Computed values

We ran r2SCAN on Ni diffusion via vacancies in cubic intermetallic RhAl [Pm-3m] (Al-site substitutional–vacancy pair, vacancy also on the Al site) and found that its Bader charge of Ni (at the transition state) is 0.30 e, its magnetic moment of Ni (at the transition state) is 1.08 μB, its relaxation volume (at the transition state) is 0.1 Å³ and its shortest Ni-Rh distance (at the transition state) is 2.33 Å. We ran r2SCAN on r2SCAN+rVV10 geometries on a surface Ni atom (bonded to 4 Si, and to Cl and W of the adsorbate; 0.2 Å above the adsorbate-free surface's top heavy atom) beside intact adsorbed WCl5 on bare NiSi(010), in the setting Pnma, whose b is the shortest axis (coverage 0.89 per nm²) (remark: the thin slab distorts; the surface is metastable, as it has a lower form; at best metastable, as a reacted form is lower) and found that its Bader charge of Ni (ground state) is -0.29 e and its Bader charge of Ni (with the core hole, counting its charge) is 0.07 e. When Ni migration by the vacancy mechanism in Ag [Fm-3m] (on Ag's site, paired with a vacancy of Ag) is calculated with r2SCAN, the Bader charge of Ni (in the lowest state) is 0.06 e, the magnetic moment of Ni (in the lowest state) is 0 μB, the relaxation volume (in the lowest state) is -12.8 Å³ and the shortest Ni-Ag distance (in the lowest state) is 2.83 Å.